First-principles data

Formula, Symmetry, Method, κL along c at room temperature (r2SCAN-BTE) [W/m-K]
tetragonal KMgAs, P4/nmm, r2SCAN meta-GGA, 1.88